formula; symmetry; functional; result
monoclinic Bi2PtO4; #15; hybrid DFT (HSE06); calculated band gap E_g 0.3 eV
Rb2KAuO2; Pnnm; hybrid DFT (HSE06); calculated band gap E_g 3.0 eV
rhombohedral SrPbHgWO6; #146; hybrid DFT (HSE06); calculated E_g^dir 2.83 eV
tetragonal Ni5PtZn2; #139; DFT (r2SCAN); "maximum on-site magnetic moment 0.60 Bohr magnetons; J_s 0.35 T; absolute spin polarisation at the Fermi level 55 %"
Mn3ScN3; Cmcm; DFT (r2SCAN); total magnetic moment per atom 0.0 μB per atom
orthorhombic CsCuMgF6; #74; DFT (PBE); "maximum on-site magnetic moment 1.03 Bohr magnetons; J_s 0.00 T; FM stabilisation energy against the most favourable competing order -95 meV per magnetic atom"
triclinic La5CoSi4; #2; DFT (r2SCAN); "density ρ 5.60 g/cc; E_compound − E_competing phases 98 meV per atom; cohesive energy E_c 4.93 eV atom⁻¹; D(E_F) 0.70 per eV per atom"
orthorhombic Cs2Hg2O3; #44; DFT (r2SCAN); mean atomic volume 30 Å³ per atom
RbKAuAs; P21/m; r2SCAN+rVV10; E_form -0.6 eV atom⁻¹
tetragonal CeCd; #123; DFT (r2SCAN); "maximum on-site magnetic moment 1.22 Bohr magnetons; J_s 0.00 T; absolute spin polarisation at the Fermi level 0.0 %; FM stabilisation energy against the most favourable competing order -5 meV per magnetic atom"
orthorhombic Na4Ag3F8; #65; DFT (r2SCAN); mean atomic volume 14 Å³ per atom
orthorhombic strontium hexafluorozirconate; #67; PBE0; "calculated E_g^dir 9.60 eV; density ρ 4.38 g/cc; E_compound − E_competing phases 7 meV per atom"
rhombohedral RbLi6OsO6; #166; DFT (r2SCAN); mean atomic volume 10 Å³ per atom
orthorhombic RbAgTe; #51; DFT (r2SCAN); E_form -0.7 eV atom⁻¹
tetragonal W3P; #121; DFT (r2SCAN); "density ρ 16.63 g/cc; cohesive energy E_c 6.93 eV atom⁻¹; D(E_F) 0.57 per eV per atom"
rhombohedral Ba2AsBr; #166; G₀W₀@r2SCAN, before the exciton; calculated E_g (G0W0, no excitonic correction) 2.27 eV